OH-terminated m-HfO2(-111) (terminal OH: 2.3 nm⁻², bridging OH: 2.3 nm⁻²), surface Hf atom (bonded to 6 O, and to O of the adsorbate; 1.8 Å below the adsorbate-free surface's top heavy atom; one of 2 alike) beside reacted HCOOH (split into CHO2 (on Hf) and H (on O)), coverage 0.76 per nm² | HSE06 ΔSCF on r2SCAN+rVV10 geometries (remark: its lab check passed, but had no case like this; its calibration, in a metal, may not carry over; other products may be lower; less sure for a transition metal in a compound) | Hf 4f7/2 binding energy (referenced to the vacuum level of the adsorbate-free surface, calibrated to one measured line) 21.48 eV